Simulation summary

Calculations on a Mn_Ga-Hᵢ pair in wurtzite GaN (charge 0, spin 5/2, about C3v symmetry, nucleus: N with 1 H at 1.01 Å and 3 Ga at 1.95 Å, 2.92 Å from the atom with the most spin) with r2SCAN on HSE06 geometries (remark: in a test radical the isotropic part was over 25% off the all-electron value) yield a ¹⁴N isotropic hyperfine coupling constant of 2.96 MHz and an axial part b of the ¹⁴N hyperfine interaction (A∥ = a_iso + 2b) of 0.81 MHz.
Calculations on the reaction Si3H8* → SiH3SiH2SiH2* + H* on Si-terminated C54-TiSi2(111) precovered with 8.8 Br per nm² (1.36 nm² cell) with harmonic transition-state theory on RPBE//rev-vdW-DF2 (remark: the surface itself rearranges; the layer rearranges into a lower form than its reference; it may split as it lands; the layer has a lower arrangement that the search missed; counts from the reactant's rearranged layer; the top may be too high, as its layer is in a higher form than the reactant's; the search may have missed a lower arrangement of the layer; may include a further rebuilding of the surface; the layer is metastable; the reactant is unbound in this method, so this means little) yield a log10 of the rate constant of the forward reaction in s⁻¹ at 200 °C of -21.7, a log10 of the rate constant of the forward reaction in s⁻¹ at 300 °C of -15.8 and a log10 of the rate constant of the forward reaction in s⁻¹ at 400 °C of -11.7.
Calculations on a C_Al-La_Al pair in sapphire (Al₂O₃) (charge +1, atom: C with 3 O at 1.29 to 1.30 Å and 1 La at 3.26 Å, part of the defect) with r2SCAN ΔSCF (remark: such values missed their lab check) yield a C 1s BE shift due to initial-state effects, relative to the C-on-Al defect at q = +1 of -0.02 eV.
With HSE06 on r2SCAN geometries, we obtain for an O atom (bonded to 2 Ga and 1 Zn; 2.62 Å from the defect) at interstitial H (charge -1; as H on metal; nearest metals Ga at 1.8 Å, Zn at 1.8 Å, Zn at 2.8 Å, In at 2.9 Å and Ga at 3.1 Å) in a-In–Ga–Zn–O with cation ratio In:Ga:Zn = 1:3:2 (remark: such values missed their lab check; a learned potential made the glass; usually not the lowest form at this charge) a ¹⁷O quadrupole coupling C_Q (eQV_zz/h) of 4.96 MHz.
Calculations on a Mo atom (in Cl4Mo; bonded to 4 Cl, and to 5 Cu of the surface) of the adsorbed product of the step MoCl5 → MoCl4* + Cl* on bare Cu(110) (coverage 0.93 per nm²) with r2SCAN on r2SCAN+rVV10 geometries (remark: the product may have lower forms) yield a net Bader charge of the molybdenum atom in the ground state of 1.22 e, an atoms-in-molecules (AIM) charge on Mo with the core vacancy present and its charge counted of 0.95 e, a local spin magnetic moment on Mo in the ground state of 2.39 μ_B, a local spin magnetic moment on Mo in the core-hole state of 2.16 μ_B and an adsorbate Bader electron gain in the core-hole state (overstates charge transfer) of 1.10.
Calculations on the reaction SnH2* → SnH* + H* (decomposition of an adsorbed fragment; the group's H moves to a surface Ge atom that is two bonds from its site) bridging the two atoms of one dimer (Ge and Ge) on otherwise bare Si(001) 2×1 surface whose outermost layer is Ge (periodic cell with a 2.36 nm² cross section) with HSE06-D3(BJ)//r2SCAN+rVV10 (remark: not checked against measurements) yield a ΔE of -0.46 eV.
Calculations on a B_Si-P_Si pair in quartz (SiO₂) in P3₂21, no. 154 (total magnetic moment 1 μB for q = -1 and 0 μB for q = -2, metastable configuration at q = -2) with HISS (remark: one charge is never the lowest (negative U); the pair isn't bound at some charges) yield an offset ΔQ of the potential energy curve minima for charge states -1 and -2 of 4.35 amu^½ Å and a largest atomic displacement between the -1 and -2 charge states of 0.60 angstrom.
With HSE06 on r2SCAN geometries, we obtain for Sn-doped BAs (F-43m, 3.12% of B sites substituted, 1.1×10²¹ cm⁻³) (periodic neutral impurities, r2SCAN lattice of the undoped host, spin-orbit coupling neglected) (remark: not checked against measurements) an electron Fermi energy (EF − Ec) with the donors replaced by host atoms and their electrons compensated by jellium of 0.308 eV.
Calculations on CH₂OH_ad on the ruthenium (101̄5) facet already bearing Cp ligands at a surface density of 1.8 nm⁻² (simulation cell of 1.69 nm² in the surface plane) with RPBE//rev-vdW-DF2 (remark: the same calculation in rev-vdW-DF2 missed its lab check on clean surfaces) yield a formation energy relative to CH₄(g), H₂O(g) and H₂(g) of 1.48 eV.
With HSE06 ΔSCF on r2SCAN+rVV10 geometries, we obtain for a surface Hf atom (bonded to 5 O and N, and to N of the adsorbate; 1.2 Å below the adsorbate-free surface's top heavy atom) beside reacted Sn(NMe2)4 (turned into C8H25N4Sn (with H from the slab, on Hf and N)) on aminated monoclinic HfO2(001), with 3.8 bridging NH2 and 3.8 bridging OH per nm² (coverage 0.95 per nm²) (remark: its lab check passed, but had no case like this; the surface is metastable, as it has a lower form; other products may be lower; less sure for a transition metal in a compound) a ΔEB(Hf 4f7/2) relative to the substrate line of -0.01 eV.
Calculations on gaseous LaEt3 (name: triethyllanthanum) with binary-encounter-Bethe (BEB) theory on G0W0 levels//ωB97X-D3(BJ) (remark: not checked against measurements) yield a peak electron-impact total ionization cross section (TICS) of 26.7 Å² and an electron energy at the peak of the ionisation cross section of 66 eV.
With r2SCAN on HSE06 geometries, we obtain for substitutional vanadium on the Y site in cubic Y₂O₃ (charge -1, spin 3/2, on the Y site with 6 O at a mean 2.28 Å, about S6 symmetry, nucleus: V with 6 O at 2.27 Å, part of the defect and with the most spin) (remark: not checked against measurements) an eQV_zz/h (⁵¹V) of -1.24 MHz.
With r2SCAN+rVV10, we obtain for initially bare Cu2O(111), after adsorbing 7.3 HBr per nm² (1.24 nm² cell) (remark: a rebuilt layer, which a real surface needn't reach) a ⟨q_Bader⟩ before modification, lifted surface O bonded to 2 added H of -1.08 e, a ⟨q_Bader⟩ after modification, lifted surface O bonded to 2 added H of -1.18 e, a ⟨d(O–Cu)⟩ before modification (unbroken back bonds, lifted surface O bound to 2 added H) of 1.802 angstrom and an average post-modification O–Cu bond distance over the unbroken backbonds of lifted surface O coordinated to 2 added H of 2.127 angstrom.
With BEEF-vdW on rev-vdW-DF2 geometries, we obtain for an ordered monolayer of the carboxylic acid C12H24O3 (R-COOH → RCOO* + ½ H2, R = 11-hydroxyundecyl) on clean Ir(111) (4.49 molecules/nm², 2 per cell) (remark: not checked against measurements; a thicker slab probably binds a little more strongly) a reaction energy per molecule relative to the uncoated surface and gas-phase molecules (negative = favorable) of -1.13 eV.
With ωB97X-D3(BJ), we obtain for the transition state for conversion of WCl₄F₂ and HF into WCl₃F₃ and HCl by homogeneous vapor-phase protonolysis (singlet reaction channel) a length of the breaking W–Cl bond of 2.72 angstrom, a breaking-bond W-Cl MBO of 0.51, a length of the breaking H–F bond of 1.22 angstrom, a breaking-bond H-F MBO of 0.34, a r(W–F) for the bond being formed of 2.10 angstrom and a forming-bond W-F Mayer BO of 0.54.
With TASK on r2SCAN+rVV10 geometries, we obtain for Ti-substituted 2H-WS₂ (P63/mmc, 4.17% of W replaced, N_Ti = 7.7×10²⁰ cm⁻³) (layered bulk crystal, periodic neutral dopants, pristine r2SCAN+rVV10 cell, no SOC) (remark: not checked against measurements; its carriers just fill a band of the ordered array, and might be free in a random alloy) a ΔE on doping of the lowest split VBM level of -0.726 eV, a spectral weight (SW) of the lowest of the levels split from the top of the valence band of 11 %, a doping-induced shift of the second-lowest sublevel of the split valence band edge of 0.181 eV and a spectral weight of the second-lowest VBM-derived level of 88 %.